## the reaction Mo((CH3)3CN)2(C2H5)Cl* + H* → Mo((CH3)3CN)2Cl* + C2H6* on Mo(110)
harmonic transition-state theory on optB88-vdW//rev-vdW-DF2 results
remark: the same calculation in rev-vdW-DF2 missed its lab check on barriers; the barrier may be far too high, as the path may not begin at the reactant's lowest pose
common logarithm of the rate constant of the back reaction in s⁻¹ per site, at 300 °C and unit coverages: 3.5

## Ir6 adsorbed on single-layer 1T-PtSe2, not reacted with the substrate
HSE06+D3(BJ)//r²SCAN+rVV10 results
remark: the same calculation in r2SCAN+rVV10 missed its lab check; rests on an intact structure that is metastable against reacting with the surface; the program warned about an electronic state
energy of the heaped or upright form less the flat-lying form: -1.04 eV

## perovskite phase of AgNbO3, equilibrium P21/c lattice, pseudocubic axes a, b, c from shortest to longest
PBEsol results
remark: the same calculation in PBEsol on the r2SCAN+rVV10 structure missed its lab check
ion-clamped dielectric constant in the a direction: 7.47
ε^∞_bb: 7.47
high-frequency dielectric constant along c: 7.01

## isolated system of one neutral neon atom and one neutral phosphorus atom, lowest electronic state found, unrestricted calculation
scalar-relativistic r²SCAN results
excess of α over β electrons at an interatomic distance of 1.4 Å: 1
excess of α over β electrons at an interatomic distance of 1.5 Å: 1
excess of α over β electrons at an interatomic distance of 1.6 Å: 1
excess of α over β electrons at an interatomic distance of 1.8 Å: 3
excess of α over β electrons at an interatomic distance of 2 Å: 3
excess of α over β electrons at an interatomic distance of 2.2 Å: 3

## ionizing collision of an electron with a free CoBr(CO) molecule producing Co(CO) + Br⁺ + 2e
CCSD(T)//ωB97X-D3(BJ) results
remark: not checked against measurements
thermochemical reaction threshold ΔE(0 K): 15.75 eV

## a-InGaO (In:Ga = 3:1), O atom (bonded to 3 In and 1 Ga; 3.00 Å from the defect) at an O vacancy holding one H (charge -1; as H on metal; the missing O was bonded to 3 In and 1 Ga; nearest metals Ga at 1.3 Å, In at 1.7 Å, In at 2.6 Å, In at 2.6 Å and In at 3.7 Å)
r2SCAN results
remark: such values missed their lab check; a learned potential made the glass; metals trap two of the electrons, and in HSE06 such forms are almost never as stable as charge +1
NQCC C_Q for ¹⁷O: 2.91 MHz
quadrupolar asymmetry parameter ηQ: 0.10

## gas-phase reaction Ru(CO)4(thf) → Ru(CO)4 + THF, thf: tetrahydrofuran
a collision-limit estimate on ωB97M(2)//PBE0-D3(BJ) results
remark: not checked against measurements
upper-limit estimate of log10(k∞ / s⁻¹) at T = 200 °C: 11.1
upper-limit estimate of log10(k∞ / s⁻¹) at T = 300 °C: 12.4

## HfCl4 adsorbed on fluorinated monoclinic HfO2(-111), with 18.3 F per nm², coverage 0.76 per nm², intact
RPBE-D3//r²SCAN+rVV10 results
remark: not checked against measurements; partly dissociated, with a bond stretched by over 18%; the surface is metastable, as it has a lower form; a bond of the surface opens
adsorption energy, negative when adsorption is favourable: -0.26 eV

## Y2Ir3Si5 [Ibam], r2SCAN-optimized geometry with lattice parameters c < a < b
PBEsol + Boltzmann transport with a constant mean free path results
remark: the same calculation in r2SCAN missed its lab check
295 K ordinary Hall coeff. (low field, B along a, − for electrons, + for holes): 4.44 ×10⁻¹⁰ m³/C
ordinary low-field Hall coefficient RH for B ∥ b at 295 K (negative for electrons): -3.26 ×10⁻¹⁰ m³/C
low-field ordinary RH (295 K, H ∥ c): 4.34 ×10⁻¹⁰ m³/C
orientation-averaged normal Hall coefficient at 295 K (low field, negative for n-type conduction): 1.84 ×10⁻¹⁰ m³/C

## TiO2 in the anatase structure with Ti-site substitution of 3 Ge per 8 f.u., single stress-free SQS cell, P2, axes as in undistorted anatase, a ≤ b
PBEsol results
remark: not checked against measurements
a: 3.741 Å
unit-cell dimension b: 3.741 Å
c: 9.488 Å
cell volume divided by the number of formula units: 33.20 Å³
maximum angular distortion of the unit cell from 90°: 0.2 degrees

## Al-substituted rutile TiO2 (16-f.u. supercell, 2 Al_Ti, 1 oxygen vacancy), most stable configuration found, (100)-oriented film pseudomorphic on RuO2, P1 symmetry
HSE06 on r²SCAN+rVV10 geometries results
remark: not checked against measurements; the rutile cell can't hold a distortion that may lower it
computed VBM–CBM gap: 3.63 eV

## carbon-doped oxide (SiCOH) with two CH3 for every three Si (amorphous Si27C18O45H54 model), one Ar atom
transition-state theory on r²SCAN on r²SCAN+rVV10 geometries results
remark: not checked against measurements; the glass is a bond-switching model; uncertain by an order of magnitude or more; a real film may be far more permeable; in some cells what the saddle joins is unconfirmed, or the top is approximate, as no saddle converged
log10 P (P in mol m⁻¹ s⁻¹ Pa⁻¹, dilute gas, 25 °C, median of 5 cells): -19.5
log10 P (P in mol m⁻¹ s⁻¹ Pa⁻¹, dilute gas, 200 °C, median of 5 cells): -17.3
log10 P (P in mol m⁻¹ s⁻¹ Pa⁻¹, dilute gas, 400 °C, median of 5 cells): -16.2

## gaseous SnH2(vinyl), name: dihydrido(vinyl)tin
CCSD(T)//ωB97X-D3(BJ) results
remark: not checked against measurements
vertical ionization potential: 7.78 eV
adiabatic ionization energy: 7.03 eV
vertical electron affinity: 1.27 eV
adiabatic electron affinity Eea: 1.91 eV
vertical detachment energy (VDE) of the anion: 2.41 eV

## formation of SiH3* and HF* from SiH4* and F* on the Si-terminated (011) facet of IrSi (unit cell with b < a < c)
RPBE//rev-vdW-DF2 results
remark: not checked against measurements
reaction energy relative to isolated adsorbed species, without coadsorbate interactions: 0.25 eV

## gallium(III) phosphide, As incorporated on the P sublattice (AsP), zero net charge
PBEsol (partly with r²SCAN force constants) + T-matrix and Boltzmann transport results
remark: the same calculation in r2SCAN missed its lab check
lattice thermal conductivity at 300 K for a defect concentration of 1 × 10¹⁷ cm⁻³: 96.8 W/mK
phononic thermal conductivity at 300 K with 1 × 10¹⁸ defects per cubic centimeter: 95.9 W/mK
phonon thermal conductivity at 300 K and a defect density of 1 × 10¹⁹ cm⁻³: 88.3 W/mK
lattice thermal conductivity at 300 K for a defect concentration of 1 × 10²⁰ cm⁻³: 60.3 W/mK
phonon thermal conductivity at 300 K and a defect density of 1 × 10²¹ cm⁻³: 29.1 W/mK

## non-crystalline SiO2 with 4.1 surface OH groups per square nanometer, reaction O-H* + MoCl5 → O-MoCl4* + HCl at a full inhibitor layer of dichlorodimethylsilane (bound by SiMe2Cl2 + H* → SiC2H6Cl* + HCl; 2.8 per nm²), A = 1.45 nm² per cell
r²SCAN+rVV10 results
remark: one patch of a glass that a learned potential made; the slab has a lower form
H–Cl distance between the reacting atoms in the transition state: 1.69 Å
Mo–O distance between the reacting atoms in the transition state: 1.98 Å
smallest of 3 reacting O–H interatomic distances at the saddle point: 0.99 Å
reacting O-H distance at the transition state, longest of 3: 1.83 Å
Mo–Cl distance between the reacting atoms in the transition state: 2.50 Å